DFT results

cubic intermetallic Co₂HfGa(331) surface in Fm3̄m; r2SCAN; surface energy 2.41 J/m2
rhombohedral indium telluride In₃Te₂(011̄2) surface in R3̄m; RPBE; surface energy 0.13 J/m2
rhombohedral lanthanum tantalum carbide LaTaC₂(101̄4) surface in R3̄m; r2SCAN+rVV10; surface energy 1.10 J/m2
rhombohedral aluminum ruthenium oxide Al₃RuO₆(101̄1) surface in R3̄c; r2SCAN; surface energy 1.80 J/m2
orthorhombic Zn₃SeS₂(132) surface in Imm2; r2SCAN; surface energy 0.50 J/m2
hexagonal palladium copper germanide PdCu₄₇Ge₆(101̄0) surface in P6̄; r2SCAN; surface energy 1.40 J/m2
tetragonal thallium telluride Tl₅Te₃(110) surface in I4/mcm; r2SCAN+rVV10; surface energy 0.37 J/m2
triclinic Rb₂MgZn₂Si₂H₁₀(011̄) surface in P1̄; r2SCAN; surface energy 0.08 J/m2
orthorhombic platinum silicide Pt₃Si(021) surface in Pnma; r2SCAN; surface energy 1.64 J/m2
tetragonal barium strontium tin oxide BaSr₂Sn₂O₇(111) surface in P4₂/mnm; r2SCAN; surface energy 1.13 J/m2
orthorhombic manganese zinc boride Mn₆ZnB₆(010) surface in Cmmm; PBEsol; surface energy 2.03 J/m2
Li3TaSe4 in C2/c, (010) surface; r2SCAN+rVV10; surface energy 0.30 J/m2
orthorhombic intermetallic Ta₂Au₆Al(101) surface in Fmmm; r2SCAN; surface energy 1.36 J/m2
triclinic silver copper vanadium oxide Ag₅CuV₂O₈(111̄) surface in P1; r2SCAN (remark: may be polar); surface energy 0.50 J/m2
tetragonal CdGa₂Al₂SiSb₆(112) surface in I4̄2d; r2SCAN+rVV10 (remark: may be polar); surface energy 0.78 J/m2
Sr16Ge3As2Te7 in P1, (-112) surface; r2SCAN+rVV10 (remark: may be polar); surface energy 0.71 J/m2
orthorhombic TaO(BO₃) in Imma, (101) surface plane; r2SCAN+rVV10; surface energy 0.64 J/m2
rhombohedral BiBO₃(213̄1) surface in R3̄; r2SCAN (remark: perhaps lowered by a distortion); surface energy 0.20 J/m2
brannerite-type ZnV2O6 in C2/m, (20-1) surface; r2SCAN; surface energy 0.75 J/m2
NaCu2VO4 in C2/c, (11-1) surface; r2SCAN; surface energy 0.37 J/m2
rhombohedral Be₄As₂O(101̄0) surface in R3̄; r2SCAN+rVV10; surface energy 0.57 J/m2
hexagonal barium scandium silicide BaScSi₃(213̄1) surface in P6/mmm; r2SCAN+rVV10; surface energy 0.82 J/m2
Ti3GaN in Cmcm, (130) surface; r2SCAN; surface energy 1.99 J/m2
hexagonal yttrium aluminum carbide YAl₃C₃(202̄1) surface in P6₃/mmc; r2SCAN+rVV10 (remark: may be polar); surface energy 2.14 J/m2
orthorhombic titanium boride TiB(010) surface in Cmmm; r2SCAN; surface energy 2.11 J/m2
Y5GaS4 in I4/m, (310) surface; r2SCAN; surface energy 0.75 J/m2
orthorhombic LiOH·H₂O(001) surface in Ama2; r2SCAN+rVV10; surface energy 0.51 J/m2
orthorhombic rubidium copper telluride RbCuTe(101) surface in Cmcm; r2SCAN; surface energy 0.18 J/m2
In7GaP8 in F-43m, (311) surface; r2SCAN+rVV10; surface energy 1.02 J/m2
TlRh2O4 in Fd-3m, (111) surface; r2SCAN; surface energy 0.82 J/m2
rhombohedral actinium palladium silicide Ac₂Pd₆Si(0001) surface in R3̄m; r2SCAN; surface energy 0.93 J/m2
Cs6Cu3MnTa2Se4S8 in Fddd, (001) surface; r2SCAN; surface energy 0.12 J/m2